Simulation summary

Crystal & Space group & System & Method & Remark & Result \\
\hline
Hf3SnO8 & P2 & P substituting for O (site 1 of 4), 1 in 16 & SCAN+rVV10 & - & M$_{tot}$ per cell 1 Bohr magnetons; maximum site-projected spin moment 0.336 Bohr magnetons \\
nickel metasilicate & C2/c, no. 15 & neutral vacancy on the nickel sublattice (4-fold site), 40 atoms per supercell & HSE06 hybrid DFT & doubtful: two programs disagree under PBEsol & M$_{tot}$ per cell 16 Bohr magnetons \\
ZnCdTe$_2$ & R3m, no. 160 & indium dopant on a zinc site, 1/7 substitution & r2SCAN0 & doubtful & M$_{tot}$ per cell 1 Bohr magnetons \\
HfSnPtSe6 & - & V substituting for Sn in a sheet, 1 in 4 & r2SCAN meta-GGA & - & M$_{tot}$ per cell 1 Bohr magnetons; maximum site-projected spin moment 1.265 Bohr magnetons \\
GaAl5P6 & R3 & neutral Ga vacancy, 48-atom cell & WC & - & M$_{tot}$ per cell 2.976 Bohr magnetons; maximum site-projected spin moment 0.217 Bohr magnetons \\
Ba2SiO2S2 & P21/m & Cl substituting for S (5-fold site), 1 in 8 & PBEsol+D3(BJ) & - & M$_{tot}$ per cell 1 Bohr magnetons; maximum site-projected spin moment 0.482 Bohr magnetons \\
In$_2$PAs & Pmm2, no. 25 & neutral indium antisite on the phosphorus site (site 2 of 3), 32 atoms per supercell & DFT (PBEsol) & doubtful: the moment doesn't fit the electron count, so bands are partly filled on this k-mesh & M$_{tot}$ per cell 1.341 Bohr magnetons; maximum site-projected spin moment 0.178 Bohr magnetons \\
Ge3Si5 & P-4m2 & neutral H interstitial, 32-atom cell & r2SCAN meta-GGA & doubtful: the moment doesn't fit the electron count, so bands are partly filled on this k-mesh & M$_{tot}$ per cell 0.548 Bohr magnetons; maximum site-projected spin moment 0.094 Bohr magnetons \\
spinel zinc gallate & - & iridium dopant on a zinc site, 1/4 substitution & BEEF-vdW & - & M$_{tot}$ per cell 3 Bohr magnetons; maximum site-projected spin moment 2.162 Bohr magnetons \\
CuMgNaF$_6$ & P312, no. 149 & neutral copper self-interstitial, 27 atoms per supercell & r2SCAN meta-GGA & - & M$_{tot}$ per cell 5 Bohr magnetons; maximum site-projected spin moment 1.074 Bohr magnetons \\
open-framework silicon (Si24) & - & molybdenum at a substitutional site (site 3 of 3), 1/36 substitution & PBEsol+SOC & - & M$_{tot}$ per cell 1.997 Bohr magnetons; maximum site-projected spin moment 1.453 Bohr magnetons; largest orbital moment magnitude on any atom 0.007 Bohr magnetons \\
RbSnSe2S & P-1, no. 2 & P_Se (5-fold site), 1 in 12 & r2SCAN meta-GGA & - & M$_{tot}$ per cell 1 Bohr magnetons; maximum site-projected spin moment 0.351 Bohr magnetons \\
CaPS$_3$ & P2$_1$/c, no. 14 & germanium dopant on a phosphorus site, 1/8 substitution & r2SCAN+rVV10 & - & M$_{tot}$ per cell 1 Bohr magnetons; maximum site-projected spin moment 0.099 Bohr magnetons \\
ZrHfS$_2$Se$_2$ & P3m1, no. 156 & iodine dopant on a selenium site (site 4 of 4), 1/16 substitution & r2SCAN+D3(BJ)-ATM & doubtful & M$_{tot}$ per cell 0.257 Bohr magnetons; maximum site-projected spin moment 0.042 Bohr magnetons \\
Cd$_3$AsI$_3$ & Pm, no. 6 & germanium dopant on an arsenic site, 1/4 substitution & DFT (PBEsol) & doubtful & M$_{tot}$ per cell 0.331 Bohr magnetons; maximum site-projected spin moment 0.063 Bohr magnetons \\
Al$_2$AuAgO$_4$ & P-6m2, no. 187 & neutral silver antisite on the aluminum site, 32 atoms per supercell & SOGGA & doubtful & M$_{tot}$ per cell 0.101 Bohr magnetons; maximum site-projected spin moment 0.035 Bohr magnetons \\